InGaZnO4 (amorphous), O atom (bonded to 2 In and 1 Ga; 3.64 Å from the defect) at interstitial H (charge -1; as H on metal; nearest metals In at 1.7 Å, Ga at 1.9 Å, Ga at 2.9 Å, In at 3.4 Å and In at 3.5 Å) by r2SCAN meta-GGA (remark: such values missed their lab check; a learned potential made the glass; usually not the lowest form at this charge; the sign means little, as η is near 1) => quadrupole coupling C_Q of ¹⁷O 4.28 MHz, field-gradient asymmetry η 0.96